According to PBEsol ΔSCF on r2SCAN geometries, Ag substituting for Cd (AgCd) in zincblende cadmium telluride (F4̄3m, cubic) (charge -1, atom: Te with 1 Ag at 2.79 Å and 3 Cd at 2.80 Å, 2.8 Å from the defect) (remark: such values missed their lab check, which had only other elements) has a binding-energy shift of the Te 3d photoemission peak from its position in the defect-free material of -0.43 eV.
According to PBEsol ΔSCF on r2SCAN geometries, the Te–vacancy complex (TeAs–VGa) in CuAu-I ordered InGaAs₂ (In and Ga in alternate (001) planes (the real alloy is mostly random), charge -2, atom: Te with 1 Ga at 2.65 Å and 2 In at 2.80 Å, part of the defect) (remark: such values missed their lab check, which had only other elements; one k-point can split like atoms by about 0.3 eV) has a ΔE_B(Te 3d) relative to Te_As (q = +1) of -0.96 eV.
At the r2SCAN ΔSCF level, Te substituting for O (TeO) in baddeleyite (zirconium dioxide) (charge +2, on the O site with 3 Zr at 2.05 to 2.16 Å, atom: Te with 3 O at 2.17 to 2.64 Å and 7 Zr at 2.63 to 3.62 Å, part of the defect) (remark: such values missed their lab check, which had only other elements) shows a ΔE_B(Te 3d) relative to Te_O (q = 0) of 2.38 eV, an initial-state component of the Te 3d XPS chemical shift, referenced to tellurium substituting for oxygen in the 0 charge state of 2.30 eV and a final-state contribution to the Te 3d core-level shift relative to Te on the O site in charge state 0 of 0.08 eV.